Calculated properties

- NbK2I4F2 (space group I4/mmm), bands: r2scan: DFT-r2SCAN bandwidth W of the frontier d manifold 0.46 eV, largest transfer integral within the frontier d-band manifold 0.055 eV, frontier d-level spread 0.00 eV